First-principles data

Compound  Symmetry  Case  Method  Remark  Surface energy [J/m2]
ordered GaP0.4As0.6  Cm  (010) slab, film thickness 3.9 Å  revPBE  doubtful: it includes the strain energy of another functional's geometry  0.4